Simulation summary

Compound  Symmetry  System  Theory  Shortest H-Rh interatomic distance [angstrom]
elemental rhodium  Fm3̄m, #225  Ti_Rh-H_i pair, 108-site cell, d_pair = 2.07 Å, 4 host neighbors in common, CN(H–Rh) = 5  r²SCAN  1.86